Simulation summary

- bare (111)-oriented copper surface, ordered monolayer of the sulfonic acid C12H26O3S (R-SO3H → RSO3* + ½ H2, R = dodecyl): rev-vdW-DF2 (remark: this kind of calculation missed its lab check) coverage Γ of lowest E per molecule (tested at 3.64, 4.55 and 5.21) 4.55 molecules/nm²
- surface-hydroxylated alpha-Al2O3(0001) with bridged OH groups at an areal density of 15.3 nm⁻², ordered monolayer of the aminosilane C12H29NSi (O-H* + R-SiMe2(NMe2) → O-SiMe2R* + HNMe2, R = octyl): BEEF-vdW on rev-vdW-DF2 geometries (remark: this kind of calculation missed its lab check) coverage Γ of lowest E per molecule (tested at 2.04, 2.56 and 3.41) 2.04 molecules/nm²
- bare (0001)-oriented ruthenium surface, ordered monolayer of the thiol C11H25NS (R-SH → RS* + ½ H2, R = 11-aminoundecyl): r2SCAN+rVV10 on rev-vdW-DF2 geometries (remark: this kind of calculation missed its lab check) coverage Γ of lowest E per molecule (tested at 3.97, 4.54 and 5.29) 3.97 molecules/nm²
- bare Mo(110), ordered monolayer of the sulfonic acid C8H18O3S (R-SO3H → RSO3* + ½ H2, R = octyl): r2SCAN+rVV10 on rev-vdW-DF2 geometries (remark: this kind of calculation missed its lab check) coverage Γ of lowest E per molecule (tested at 3.58, 4.09 and 4.77) 4.77 molecules/nm²
- bare monoclinic WO3(001), ordered monolayer of the alcohol C8H18O (R-OH → RO* + H*, R = octyl, H* on a surface anion): BEEF-vdW on rev-vdW-DF2 geometries (remark: this kind of calculation missed its lab check; at one density or more, protons moved, so the layer isn't quite the equation's product) optimal packing density in terms of energy per molecule, comparing 1.84 and 3.69 1.84 molecules/nm²
- α-cristobalite SiO2(101) (4.9 single silanols/nm²), ordered monolayer of the silanetriol C11H24O3Si (O-H* + R-Si(OH)3 → O-Si(OH)2R* + H2O, R = undec-10-enyl): rev-vdW-DF2 (remark: this kind of calculation missed its lab check; the silanes aren't cross-linked) optimal packing density in terms of energy per molecule, comparing 2.45 and 4.9 2.45 molecules/nm²
- bare (0001)-oriented cobalt surface, ordered monolayer of the phosphonic acid C12H27O3P (R-PO(OH)2 → RPO3* + H2, R = dodecyl): BEEF-vdW on rev-vdW-DF2 geometries (remark: this kind of calculation missed its lab check) coverage Γ of lowest E per molecule (tested at 3.17, 3.81 and 4.76) 4.76 molecules/nm²
- bare TiN(100), ordered monolayer of the phosphonic acid C4H11O3P (R-PO(OH)2 → RPO3H* + ½ H2, R = butyl): BEEF-vdW on rev-vdW-DF2 geometries (remark: this kind of calculation missed its lab check) coverage Γ of lowest E per molecule (tested at 3.2, 3.74 and 4.48) 3.20 molecules/nm²
- bare monoclinic HfO2(-111), ordered monolayer of the phosphonic acid C10H6F17O3P (R-PO(OH)2 → RPO3H* + H*, R = 1H,1H,2H,2H-perfluorodecyl, H* on a surface anion): rev-vdW-DF2 (remark: this kind of calculation missed its lab check; at one density or more, protons moved, so the layer isn't quite the equation's product) optimal packing density in terms of energy per molecule, comparing 2.29 and 3.44 2.29 molecules/nm²
- bare (110)-oriented tungsten surface, ordered monolayer of the amine C8H19N (R-NH2 → RNH2*, R = octyl): optB88-vdW on rev-vdW-DF2 geometries (remark: this kind of calculation missed its lab check) coverage Γ of lowest E per molecule (tested at 3.54, 4.04 and 4.72) 3.54 molecules/nm²
- bare Ir(111), ordered monolayer of the thiol C8H18S (R-SH → RS* + ½ H2, R = octyl): r2SCAN+rVV10 on rev-vdW-DF2 geometries (remark: this kind of calculation missed its lab check) coverage Γ of lowest E per molecule (tested at 3.93, 4.49 and 5.24) 3.93 molecules/nm²
- bare monoclinic ZrO2(-111), ordered monolayer of the carboxylic acid C13H26O2 (R-COOH → RCOO* + H*, R = dodecyl, H* on a surface anion): r2SCAN+rVV10 on rev-vdW-DF2 geometries (remark: this kind of calculation missed its lab check) optimal packing density in terms of energy per molecule, comparing 2.25 and 4.51 2.25 molecules/nm²
- bare (110)-oriented tantalum surface, ordered monolayer of the phosphonic acid C12H27O3P (R-PO(OH)2 → RPO3* + H2, R = dodecyl): r2SCAN+rVV10 on rev-vdW-DF2 geometries (remark: this kind of calculation missed its lab check) coverage Γ of lowest E per molecule (tested at 3.72, 4.35 and 5.21) 3.72 molecules/nm²
- clean (101) facet of anatase-phase TiO2, ordered monolayer of the alcohol C8H18O (R-OH → RO* + H*, R = octyl, H* on a surface anion): r2SCAN+rVV10 on rev-vdW-DF2 geometries (remark: this kind of calculation missed its lab check; at one density or more, protons moved, so the layer isn't quite the equation's product) coverage Γ of lowest E per molecule (tested at 2.58, 3.45 and 5.17) 5.17 molecules/nm²
- uncoated Cu2O(111) substrate, ordered monolayer of the phosphonic acid C10H6F17O3P (R-PO(OH)2 → RPO3H* + H*, R = 1H,1H,2H,2H-perfluorodecyl, H* on a surface anion): rev-vdW-DF2 (remark: this kind of calculation missed its lab check; a non-stoichiometric surface may be more stable; at one density or more, includes a rearrangement of the surface; at one density or more, a proton has passed between the heads, so the equation gives their average form; at one density or more, protons moved, so the layer isn't quite the equation's product) coverage Γ of lowest E per molecule (tested at 1.61, 2.15 and 3.23) 3.23 molecules/nm²
- 4H-SiC(0001), with one OH on each top Si atom, ordered monolayer of the silanetriol C8H20O3Si (O-H* + R-Si(OH)3 → O-Si(OH)2R* + H2O, R = octyl): BEEF-vdW on rev-vdW-DF2 geometries (remark: this kind of calculation missed its lab check; on the hexagonally stacked one of this polytype's two terraces; the silanes aren't cross-linked) coverage Γ of lowest E per molecule (tested at 3.49, 4.07 and 4.88) 3.49 molecules/nm²
- bare wurtzite ZnO(10-10), ordered monolayer of the thiol C12H26S (R-SH → RS* + H*, R = dodecyl, H* on a surface anion): BEEF-vdW on rev-vdW-DF2 geometries (remark: this kind of calculation missed its lab check) coverage Γ of lowest E per molecule (tested at 2.98, 3.98 and 4.47) 2.98 molecules/nm²
- hydrogen-terminated silicon (111) surface with a single hydrogen atom on every outermost silicon atom, ordered monolayer of the alkene C10H20 (Si-H* + R-CH=CH2 → Si-CH2CH2R*, R = octyl): BEEF-vdW on rev-vdW-DF2 geometries (remark: this kind of calculation missed its lab check) coverage Γ of lowest E per molecule (tested at 3.13, 3.91 and 5.21) 3.91 molecules/nm²